DFT results

hybrid DFT (HSE06) predicts that Sb_Pd^{×} (site 2 of 3) in orthorhombic Pd5Cu2Sb (Fmmm, orthorhombic) (32-site supercell) has a near-Fermi-level density of states (DOS, window half-width ≈ 0.4 eV) of 0.297 states/eV per atom.

BEEF-vdW predicts that trigonal YSc2 (P-3m1, trigonal) has a near-Fermi-level density of states (DOS, window half-width ≈ 0.4 eV) of 1.794 states/eV per atom.

DFT-PBEsol gives V_Hf^{×} (site 1 of 2) in hexagonal Hf4SnC2As (P-6m2, hexagonal) (32-site supercell) a near-Fermi-level density of states (DOS, window half-width ≈ 0.4 eV) of 0.393 states/eV per atom.

DFT (LDA) gives Cl_P in tetragonal SrScP (P4/nmm, tetragonal) (1-in-8 replacement) a near-Fermi-level density of states (DOS, window half-width ≈ 0.4 eV) of 0.946 states/eV per atom.